monoclinic ZrPtS4 (No. 10), -3% [010] uniaxial strain / PBE+D3(BJ) / mean atomic volume 19.4 Å³/atom
LiInTe2 (P4/mmm) / MACE-MPA-0 (machine-learned potential) / mean atomic volume 28.4 Å³/atom